LaMg3Ga2 [Immm] by r²SCAN -> optical absorption per unit volume of a small spherical particle in water between 400 and 700 nm 13 μm²/μm³, optical absorption per unit volume of a small spherical particle in water between 700 and 1350 nm 3.5 μm²/μm³